crystal; space group; case; functional; electron-phonon resistivity at 300 K [micro-ohm cm]
AgLaCuGa2; No. 119; at the lattice parameters of MgLaCuGa2; r2SCAN; 34.1
Ti4TaIr3; No. 139; -; r2SCAN; 31.4
SrPt2Zn3; P6/mmm; -; PBEsol; 10.6
SrPt2SiAl; No. 119; -; r2SCAN; 18.3